Simulation summary

| compound | system | functional | remark | thermochemical threshold at 0 K [eV] |
|---|---|---|---|---|
| the gas-phase ion-pair formation e⁻ + Ir(O)H2 → IrH2⁺ + O⁻ + e⁻ | - | B2GP-PLYP-D3(BJ)//ωB97X-D3(BJ) | not checked against measurements | 12.12 |
| gas-phase dissociative ionization e⁻ + CoCp(C2H4)2 → CoCp(C2H4) + C2H4⁺ + 2 e⁻ | - | PBE0-D3(BJ)//ωB97X-D3(BJ) | not checked against measurements; the double hybrid and the other functionals disagree | 10.69 |
| gas-phase dissociative electron attachment e⁻ + Al(CH2SiMe3)Cl2 → Al(CH2SiMe3)Cl + Cl⁻ | - | r2SCAN-D4//ωB97X-D3(BJ) | not checked against measurements | 1.46 |
| neutral Cl loss channel in DEA to gaseous ZnCl<sub>2</sub>(AsH<sub>3</sub>) leaving ZnCl(AsH<sub>3</sub>)⁻ as a loosely bound complex | - | B2GP-PLYP-D3(BJ)//ωB97X-D3(BJ) | not checked against measurements | 2.37 |
| the gas-phase dissociative ionization e⁻ + GaCl2(NH3) → GaCl2⁺ + NH3 + 2 e⁻ | - | r2SCAN-D4//ωB97X-D3(BJ) | not checked against measurements | 9.24 |
| the gas-phase ion-pair formation e⁻ + MgH(tBu) → MgH⁻ + tBu⁺ + e⁻ | - | B2GP-PLYP-D3(BJ)//ωB97X-D3(BJ) | not checked against measurements | 8.02 |
| the gas-phase dissociative ionization e⁻ + B(CF3)2 → B(CF3) + CF3⁺ + 2 e⁻ | - | r2SCAN-D4//ωB97X-D3(BJ) | not checked against measurements | 12.67 |
| gas-phase reaction e + P(SiH<sub>3</sub>)<sub>3</sub> → SiH<sub>3</sub>⁺ + P(SiH<sub>3</sub>)<sub>2</sub> + 2e | - | r2SCAN-D4//ωB97X-D3(BJ) | not checked against measurements | 11.27 |
| the gas-phase dissociative electron attachment e⁻ + ZrCl4(NMe3) → ZrCl4⁻ + NMe3 | - | PBE0-D3(BJ)//ωB97X-D3(BJ) | not checked against measurements | -0.59 |
| gas-phase dissociative ionization e⁻ + CuCl(NCMe) → CuCl + MeCN⁺ + 2 e⁻ | NCMe: acetonitrile | ωB97M-V//ωB97X-D3(BJ) | not checked against measurements; unsure, as CCSD(T) disagrees | 13.55 |
| the gas-phase dissociative ionization e⁻ + VOCl3 → VOCl2 + Cl⁺ + 2 e⁻ | - | B2GP-PLYP-D3(BJ)//ωB97X-D3(BJ) | not checked against measurements | 16.70 |
| gas-phase dissociative ionization e⁻ + Ru(allyl)I(CO)3 → Ru(allyl)(CO)3⁺ + I + 2 e⁻ | - | PBE0-D3(BJ)//ωB97X-D3(BJ) | not checked against measurements | 9.24 |